DFT results

Formula & Space group & Case & Theory & Remark & Result \\
\hline
C14H20CuF12N2O2 & P2/c, no. 13 & - & rev-vdW-DF2+U & - & highest spin magnetic moment among all atomic sites 0.646 μ_B \\
ZrMnO4 & P21/c, no. 14 & cell parameters taken from TiMnO4 & LMBJ & - & highest spin magnetic moment among all atomic sites 2.491 μ_B \\
CoGeO2 & Cm, no. 8 & - & r²SCAN+rVV10 & not the ground state & highest spin magnetic moment among all atomic sites 1.094 μ_B \\
BaRhSO6 & P312, no. 149 & - & HSEsol & - & highest spin magnetic moment among all atomic sites 0.478 μ_B \\
KWOsO6 & P312, no. 149 & - & PBEsol & doubtful: two programs disagree under PBEsol & highest spin magnetic moment among all atomic sites 1.947 μ_B \\
NiTe2O6F2 & P-3 & - & rev-vdW-DF2 & - & highest spin magnetic moment among all atomic sites 1.467 μ_B \\
BaPbMnZn2As2O2 & I4mm, no. 107 & - & HSE06 & doubtful: the k-mesh, or the interpolation on it, may be too coarse & highest spin magnetic moment among all atomic sites 4.500 μ_B \\
TiBi2FeO6 & R-3, no. 148 & - & r2SCAN & - & highest spin magnetic moment among all atomic sites 3.656 μ_B \\
MgAg2MnO4 & P2/m & -1.5% biaxial strain in the (001) plane & HSE06 & - & highest spin magnetic moment among all atomic sites 2.780 μ_B; elastic strain energy 4.587 meV per atom; half-trace of the in-plane stress tensor (compression negative) -4.270 GPa \\
K2RuCl6 & P-3m1, no. 164 & - & HSE06 & - & highest spin magnetic moment among all atomic sites 1.607 μ_B \\
RbCeS2 & R-3m, no. 166 & [11-20], [0001] shear strain component = +2.25% & PBEsol & - & highest spin magnetic moment among all atomic sites 0.914 μ_B; elastic strain energy 1.111 meV per atom; shear component of the stress tensor 0.560 GPa \\
Cs2ReF6 & P-3m1, no. 164 & - & mBJ & - & highest spin magnetic moment among all atomic sites 2.703 μ_B \\